Compound  Space group  Method  V/N [Å³/atom]
orthorhombic Ga$_{2}$AlP$_{3}$  C222$_{1}$, #20  MACE-MPA-0 (machine-learned potential)  20.9